First-principles data

Ba₃AlO₄ in I4/mcm was studied in DFT-r2SCAN (remark: the magnetic order is undecided), where its largest atomic magnetic moment equals 0.05 μ_B, its spontaneous magnetization equals 0.06 T and its Fermi-level spin polarization magnitude equals 20 %.
Co₃Mn₇O₁₁ in P2₁ was studied in r²SCAN+U (remark: the magnetic order is undecided), where its largest atomic magnetic moment equals 4.03 μ_B, its spontaneous magnetization equals 0.14 T and its ferromagnetic stabilization energy relative to the lowest competing magnetic order equals -101 meV per magnetic atom.
Within DFT-r2SCAN, MnTi₄(PO₄)₆ in R3̄ (remark: the magnetic order is undecided) is found to have a largest atomic magnetic moment of 4.33 μ_B, a spontaneous magnetization of 0.13 T and a ferromagnetic stabilization energy relative to the lowest competing magnetic order of 0.0 meV per magnetic atom.
Within DFT-r2SCAN, MgFe2As2 in P2/c is found to have a largest atomic magnetic moment of 3.05 μ_B, a spontaneous magnetization of 0.00 T, a Fermi-level spin polarization magnitude of 0.00 % and a ferromagnetic stabilization energy relative to the lowest competing magnetic order of -82 meV per magnetic atom.
Within DFT-r2SCAN, PbRu₂O₆ in P3̄1m is found to have a largest atomic magnetic moment of 1.34 μ_B, a spontaneous magnetization of 0.00 T and a ferromagnetic stabilization energy relative to the lowest competing magnetic order of -219 meV per magnetic atom.
Mn₂Al₂HfON₄ in R3m was studied in DFT-r2SCAN, where its largest atomic magnetic moment equals 3.86 μ_B, its spontaneous magnetization equals 0.00 T and its ferromagnetic stabilization energy relative to the lowest competing magnetic order equals -281 meV per magnetic atom.
Within DFT-r2SCAN, Sr₂CuAlO₅ in Ima2 is found to have a largest atomic magnetic moment of 0.58 μ_B, a spontaneous magnetization of 0.00 T, a Fermi-level spin polarization magnitude of 0.00 % and a ferromagnetic stabilization energy relative to the lowest competing magnetic order of -28 meV per magnetic atom.
SrCu₃O₄ in Pm3̄n was studied in DFT-r2SCAN, where its largest atomic magnetic moment equals 0.51 μ_B, its spontaneous magnetization equals 0.00 T and its ferromagnetic stabilization energy relative to the lowest competing magnetic order equals -50 meV per magnetic atom.